{"compound": "cobalt adatom on aluminum (110)", "method": "transition-state theory on RPBE with r²SCAN+rVV10's prefactor", "remark": "the same calculation in r2SCAN+rVV10 missed its lab check on barriers; the adatom is metastable, as it's lower once it enters or rearranges the surface", "per-path rate constant for hopping in the lowest-barrier direction at 25 °C [s⁻¹]": 13, "per-path rate constant for hopping in the lowest-barrier direction at 100 °C [s⁻¹]": 3000, "per-path rate constant for hopping in the lowest-barrier direction at 250 °C [s⁻¹]": 1.4e+06, "per-path rate constant for hopping in the lowest-barrier direction at 400 °C [s⁻¹]": 4.2e+07}
{"compound": "O vacancy with added H and OH near the interface of SiO2 on Si(001) (model 3)", "system": "distance from interface 1 into the amorphous SiO2: 5.6 Å", "method": "DFT-HSE06", "remark": "one site in one model", "net magnetic moment (spin only) in charge state 0 [Bohr magnetons]": 0.00}
{"compound": "oxygen-vacancy–nitrogen complex near the interface of amorphous-Al2O3-capped monolayer MoS2", "system": "distance from interface 1 into the amorphous Al2O3: 1.5 Å", "method": "HISS", "remark": "one site in one model; includes a wider rearrangement of the stack; a lower structure may be missing; the defect moves or rebonds away from this site; its depth differs with its charge; not checked against measurements", "energy required to remove the N atom to a free neutral atom at fixed defect charge +2 [eV]": 1.01, "ΔE_b (positive if bound) vs. a free N atom, E_F = E_v of monolayer MoS2 [eV]": 1.01}
{"compound": "Si dangling bond (backed by two Si and one O) with added F near the interface of Al-doped HfO2/SiO2 on Si(001)", "system": "0.6 Å beneath the top (001) surface of Si in contact with SiO2, interface 1", "method": "HISS", "remark": "one site in one model; the site was built around H, so may be tight; a lower structure may be missing; not checked against measurements", "energy required to remove the F atom to a free neutral atom at fixed defect charge 0 [eV]": 6.28, "fluorine binding energy referenced to the free atom for a Fermi level at the silicon valence band edge (positive when bound) [eV]": 5.86, "dissociation energy to release a free F atom with the Fermi level at midgap of Si (positive if bound) [eV]": 6.28, "dissociation energy to release a free F atom with the Fermi level at the CBM of Si (positive if bound) [eV]": 6.28}
{"compound": "(110) CuCl surface", "system": "ligand transfer Cl* + Hacnac → acnac* + HCl (acnac = 4-iminopent-2-en-2-olate), which hands acnac to a top Cu atom (originally bonded to 3 Cl), 1.60 nm² surface cell", "method": "RPBE//r²SCAN+rVV10", "remark": "r2SCAN+rVV10 missed its lab check on barriers; no saddle was found; other bonds change too; the product has a lower form; the whole slab distorted, so it may not be the real surface", "intrinsic activation energy (relative to the adsorbed reactant) [eV]": 1.56}
{"compound": "first intermediate in the aqueous cleavage of the Si-Si bond of SiH3-SiH3 (a cluster model of silicon) by OH⁻", "system": "6 further explicit waters, etchant at 1 mol/L, associative path; at this point: adduct", "method": "ωB97M-V/SMD//B3LYP-D4", "Wiberg bond order (WBO) of the silicon–silicon bond to the leaving group": 0.96, "charge of the central Si in Knizia's intrinsic atomic orbital scheme [e]": 0.56, "q_IAO(leaving Si) [e]": 0.31, "Si–O Wiberg index for the newly created bond": 0.36}
{"compound": "C-type yttria", "system": "F substitutional on O complexed with a Hf substitutional on Y, charge -1, spin 1/2, on the Y site with 6 O at a mean 2.28 Å, about C1 symmetry, nucleus: Y with 6 O at 2.23 to 2.36 Å, 3.76 Å from the atom with the most spin", "method": "PBEsol on HSE06 geometries", "remark": "hardly checked against measurements for such a metal; the orbital term is left out, and may be large; the isotropic part lacks core polarization", "⁸⁹Y isotropic hyperfine coupling constant [MHz]": -18.9, "axial component b of the ⁸⁹Y hyperfine tensor (where A∥ = a + 2b) [MHz]": -2.35}
{"compound": "Sr-doped, O-deficient tetragonal ZrO2 (P42/nmc) with Sr on 6.25% of cation sites and compensating vacancies on 3.12% of O sites", "system": "on a (111) polar-phase template at 0% epitaxial strain, in its own energetically favored orientation, one Zr30Sr2O62 quasirandom configuration", "method": "DFT-PBEsol", "remark": "the same calculation in r2SCAN+rVV10 missed its lab check", "energy relative to the polar o-phase (Pca2_1) film [meV per formula unit]": -10.5}
{"compound": "bare Pd(111)", "system": "ordered monolayer of the carboxylic acid C19H38O2 (R-COOH → RCOO* + ½ H2, R = octadecyl)", "method": "rev-vdW-DF2", "remark": "not checked against measurements; r2SCAN+rVV10's magnetism here may be an artefact; a small difference, which magnifies errors", "grafting energy per additional molecule between grafting densities of 3.81 and 4.36 nm⁻² (negative = favourable) [eV]": -1.8, "grafting energy per additional molecule between grafting densities of 4.36 and 5.09 nm⁻² (negative = favourable) [eV]": -0.7}
{"compound": "Al-N bond breaking by HF(aq) in AlN modeled as an Al(OH)F(H2O)-NHAl(OH)2(H2O) cluster", "system": "3 added explicit waters, c(etchant) = 1 mol/L, via initial addition of the new group to the metal", "method": "r²SCAN-D4/SMD//B3LYP-D4", "remark": "this method missed its lab check; the change with temperature is unreliable; the metal has fewer neighbors than in many solids, so may react far more easily than its film; the metal may hold too few waters; ωB97M-V's barriers on metals are below measured ones; forms with a further bridge, which can be much lower, were left out", "log10 of the pseudo-first-order Eyring rate constant per bond in s⁻¹ at 80 °C and 1 mol/L etchant": 5.4}
{"compound": "half-cell reaction [Sn(C6H5O7)(OH)2(H2O)]⁻ + 2 H⁺ + 2 e⁻ ⇌ [Sn(C6H5O7)(H2O)]⁻ + 2 H2O (aqueous)", "system": "ligand, in any protonation state: citrate", "method": "ωB97M-V/SMD//B3LYP-D4 with no outer waters", "remark": "this method missed its lab check; the method's mean absolute error on like measurements is 0.49 V", "standard reduction potential on the SHE scale [V]": 0.26}
{"compound": "unsupported (110) slab of rutile GeO2 (space group P42/mnm) containing 6 cation layers", "system": "p(2×1), clean surfaces, 2 substitutional Al at Ge sites with 1 O vacancy per 36 Å² cell, dopants in the middle of the film", "method": "LDA on r²SCAN+rVV10 geometries", "remark": "not checked against measurements", "solution energy (taking up corundum and giving off rutile GeO2) [eV per Al]": 0.787, "unsigned change in vacuum-level step relative to the undoped film [eV]": 0.05}